First-principles data

According to rev-vdW-DF2//r2SCAN+rVV10, the reaction [C6H6N]* + Mo(MeCp)(CO)2(NO) → [C6H6N]Mo(MeCp)(CO)(NO)* + CO (Mo(MeCp)(CO)2(NO) = dicarbonyl(methylcyclopentadienyl)(nitrosyl)molybdenum) at a full inhibitor layer of aniline (bound by aniline + OH* → C6H6N* + H2O; 4.5 per nm²) on amorphous Al2O3 film surface with an areal OH density of 7.2/nm² (A = 1.11 nm² per cell) (remark: not checked against measurements; from a constrained structure, not a true saddle; one patch of a glass that a learned potential made; the slab has a lower form) has a ΔE‡ relative to the separated reactants of 4.41 eV and an ETS − EIS, with the adsorbed state as initial state (IS) of 4.93 eV.
At the r²SCAN level, Si substituting for Al at the (211) twin boundary in θ-CuAl2 (2.71 at/nm² of solute) (remark: may include another fault beside the boundary) shows a shortest Si–Cu interatomic distance of 2.39 Å, a shortest Si–Al interatomic distance of 2.62 Å, a q_Bader(Si solute) of -1.08 e and a GB expansion along the plane normal, referenced to the clean GB of -0.06 Å.
At the r2SCAN+rVV10 level, the etch step (*Si)SiH3 + *Ge-H → *Si + *Ge + SiH4(g) (SiH4 leaving, with a neighbour's H; once the site has reacted with 2 H2) on H-covered Si0.5Ge0.5(100) surface (2×1, 1 H on each dimer atom) (1.22 nm² cell, at the silicon atom that initially has bonds of 1.48, 1.48 and 1.49 Å to hydrogen and 2.35 Å to silicon and loses the 2.35 Å bond) (remark: its k-points omit Γ, so the gap may be too wide; one random arrangement of the alloy) shows a pre-reaction highest occupied energy level of the slab with respect to vacuum of -5.10 eV and an E_LUMO − E_vac of the slab before reaction of -3.30 eV.
According to r2SCAN-D4//ωB97X-D3(BJ), the gas-phase dissociative electron attachment e⁻ + AlH(NEt2) → AlH⁻ + NEt2 (remark: not checked against measurements) has a thermochemical threshold at 0 K of 2.15 eV.
At the HSE level, a Ga vacancy in CuAu-I ordered InGaAs2 (P-4m2, #115) (atomically ordered alloy, global-minimum geometry for each charge state q) (remark: not checked against measurements) shows a formation enthalpy change ΔHf of the defect (q = -3, EF = E_VBM) at -1.5% hydrostatic volumetric strain of -92 meV, a formation energy at -2% (001) biaxial strain relative to the unstrained crystal, charge state -3, Fermi level at the valence band maximum of -326 meV, a change in defect formation energy at -1% strain under uniaxial stress along [100] of the tetragonal cell for charge state -3, most favorable orientation, Fermi level at the VBM of -186 meV and a change in defect formation energy at +1% strain under uniaxial stress along [100] of the tetragonal cell for charge state -3, most favorable orientation, Fermi level at the VBM of -50 meV.
At the RPBE level, the Σ3 (110) twist grain boundary in rock-salt HfN (remark: not checked against measurements) shows a W_sep (work of separation) of 2.64 J m-2.
At the r2SCAN with half a core hole level, an O atom (neighbours Ga at 1.93 Å (which has 4 O), Zn at 2.00 Å (4 O), Zn at 2.00 Å (4 O), In at 2.51 Å (5 O); 2.87 Å from the defect) at an O vacancy (charge +2; the missing O was bonded to 1 In and 2 Zn; nearest metals In at 2.3 Å, Zn at 2.6 Å, Zn at 2.9 Å, Zn at 2.9 Å and Zn at 3.1 Å) in amorphous phase of In-Ga-Zn-O with 1:3:6 cation stoichiometry (spectral broadening 1 eV, measured ZnO peak used as the energy calibration standard) (remark: not checked against measurements; a learned potential made the glass) shows an oxygen K-shell absorption cross-section σ at the spectrum's only peak of 1.47 Mb.
According to r²SCAN, a defect pair of a B-for-C substitution and a H interstitial defect in 4H-SiC (4H polytype, charge 0, on the C site with 4 Si at 1.89 Å, atom: B with 1 H at 1.18 Å and 4 Si at 1.94 to 2.03 Å, part of the defect) has a ground-state Bader charge of B of -1.27 e.
According to RPBE//r2SCAN+rVV10, the reaction Co(CO)3(NO) → O* + C3CoNO3* on Cu(111) (clean surface) (A = 0.88 nm² per cell) (remark: r2SCAN+rVV10 missed its lab check on barriers) has an ETS − EIS, with the adsorbed state as initial state (IS) of 0.83 eV and a ΔE‡ relative to the separated reactants of 1.98 eV.
At the LDA on r2SCAN geometries level, slip by 1/2[1-10] on (110) in PbS (Fm-3m) (remark: not checked against measurements; the crystal is soft or unstable, so it depends on the cell's height) shows an unstable stacking fault energy γ_usf with relaxation only normal to the slip plane of 499 mJ/m².
According to optB88-vdW//rev-vdW-DF2, the reaction (EtCp)* → cyclo[C(CHCH3)CHCHCHCH]* + H* on Al/Ni-terminated NiAl(110) (remark: not checked against measurements) has a reaction energy with each species adsorbed separately of 0.20 eV.
At the harmonic transition-state theory on rev-vdW-DF2 level, CH3C(ads) → CH3(ads) + C(ads) on Si-terminated Mo3Si(110) (remark: this method missed its lab check on barriers) shows a log10 of the forward rate coefficient in s⁻¹ at 200 °C of -5.6, a log10 of the forward rate coefficient in s⁻¹ at 300 °C of -2.4, a log10 of the forward rate coefficient in s⁻¹ at 400 °C of -0.1 and a base-10 logarithm of the per-site reverse rate constant in s⁻¹ at 300 °C and unit coverages of 3.2.
At the transition-state theory on r2SCAN+rVV10 level, the reaction O-[C3H9Si]* + Hf(NMe2)4 → O-Hf(NMe2)3* + [C3H9Si]NMe2 (Hf(NMe2)4 = tetrakis(dimethylamido)hafnium) at a full inhibitor layer of (dimethylamino)trimethylsilane (bound by SiMe3(NMe2) + H* → SiC3H9* + C2H7N; 3.4 per nm²) on amorphous TiO2 film surface with an areal OH density of 4.1/nm² (1.46 nm² supercell, gas pressure 10 Pa) (remark: not checked against measurements; from a constrained structure, not a true saddle; one patch of a glass that a learned potential made; with estimated vibrations) shows an activation energy for reaction out of the adsorbed state from the Arrhenius equation at 250 °C of 1.31 eV, a log10 of the attempt frequency for reaction from the adsorbed state in s⁻¹ at 250 °C of 9.2, a log10 of the surface reaction rate constant relative to the adsorbed state, k in s⁻¹, T = 250 °C of -3.4, a log10 of the reverse rate constant in s⁻¹ at 250 °C of 2.7 and a base-10 logarithm of the reactive sticking coefficient, 250 °C of -17.4.
At the scalar-relativistic PBE0 level, a two-atom system of uncharged Kr and Sn in free space (head-on approach along the lowest potential curve found, at the stated c.m. energy) (remark: not checked against measurements) shows a classical turning point at 1 eV of 2.422 Å, a classical turning point at 3 eV of 2.149 Å, a classical turning point at 10 eV of 1.826 Å, a classical turning point at 30 eV of 1.523 Å, a classical turning point at 100 eV of 1.195 Å and a classical turning point at 300 eV of 0.929 Å.
According to LDA, wz-AlN:Sr,Ge with 4.17% Sr and 4.17% Ge as percentages of all cation sites (σ = 0, single SQS configuration, Al44Sr2Ge2N48) (remark: the same calculation in r2SCAN+rVV10 missed its lab check) has an optical dielectric constant normal to the c-axis of 4.66 and an extraordinary component of the high-frequency dielectric tensor, E ∥ c of 4.83.
At the r2SCAN+rVV10 level, the reaction Si-Si + NH3 → Si-NH2 + H-Si of one molecule with one Si-Si bond in hydrogenated amorphous silicon carbide (SiC:H) with 42% H (modelled as Si40C44H60) (at one 2.39 Å bond picked for a low product, with the attacked Si bonded to 1 H, 2 C and 1 Si, and the leaving Si to 2 C and 2 Si at angles of 95°, 115° and 130° to the bond, with the molecule beside it, before it reacts) (remark: the glass is a bond-switching model; other bonds change too) shows a Bader charge on the attacked Si atom of 1.99 e, a Bader charge q(Si) of the leaving atom of 1.61 e, a Bader charge of the nitrogen from the molecule of -1.24 e and a Bader charge on the transferred H atom of 0.42 e.
At the r2SCAN+rVV10 level, initially bare wurtzite ZnO(10-10), after adsorbing 0.7 HCl per nm² (1.34 nm² cell) (remark: from a provisional projection) shows an ICOHP(Cl-Zn), mean for added Cl bonded to 2 Zn of -1.62 eV and a mean ICOBI per Cl–Zn bond, added Cl with 2 Zn neighbours of 0.26.
According to ωB97X-D3(BJ), gaseous GaH(OMe)2⁻ (doublet, anion of: hydridodimethoxogallium) has a ZPE correction of 2.394 eV.
At the HSE level, a Pt interstitial defect in rock-salt MgO (remark: the guest may have taken a host atom's site) shows a minimum Pt–O interatomic distance in charge state +4 of 1.98 Å.
At the r2SCAN+rVV10 level, the reaction Si-O + HF → Si-F + H-O of one molecule with one Si-O bond in amorphous Si44O66 cell representing SiOₓ at x = 1.5 (at one 1.66 Å bond picked for a low transition state, with the attacked Si bonded to 3 O and 1 Si, and the leaving O to 2 Si at an angle of 121° to the bond, with the molecule beside it, before it reacts) (remark: the glass is a bond-switching model) shows a Si–O distance (attacked atom to leaving atom) of 1.69 Å, a d(Si–F) between the attacked atom and the F from the molecule of 3.16 Å, a separation of the migrating hydrogen from the molecule-derived fluorine of 0.95 Å and a separation between the departing oxygen and the hydrogen being transferred of 1.73 Å.
At the HSE level, V_O–2H complex near the interface of a-HfO2 on a-In3GaZn2O8 (0.5 Å from interface 1 on the amorphous In3GaZn2O8 side) (remark: one site in one model; not checked against measurements) shows a −ΔE for the capture of 2 free H atoms, EF at the CBM of a-In3GaZn2O8 of 4.71 eV.
According to HSE, a Si atom (bonded to 3 O at 1.68 to 1.73 Å and 1 Hf at 3.00 Å; 1.4 Å from the defect's centre; 0.6 Å into the amorphous SiO2 from the interface) at an O vacancy (charge 0; 0.2 Å into the monoclinic HfO2 from the interface) in a stack of (001)-oriented monoclinic HfO2 on amorphous SiO2 (remark: one small model of the interface) has a ground-state IAO charge of Si of 1.02 e.
At the ωB97M-V//ωB97X-D3(BJ) level, the GeBrI2 + Br⁺ + 2e⁻ channel in the electron ionization of gas-phase GeBr2I2 (remark: not checked against measurements) shows a thermochemical threshold at 0 K of 14.59 eV.
At the LDA on r2SCAN+rVV10 geometries level, a free-standing (011) film of 5 cation layers cut from polar orthorhombic (Pmn21) HfO2 (indexed on a 3.4 × 5.1 × 3.8 Å cell, with 1 × (OH⁻ added on the positive face and H⁺ added on the negative face) per 43 Å² cell, faces named by its polarization as cut) (remark: not checked against measurements; the film left that phase as it relaxed, and what it became depends on the search; rough, as the bare film leaves this phase) shows a reaction energy relative to the bare film per pair of charges added to the surfaces, with uptake of H2O (negative if favorable) of -0.827 eV.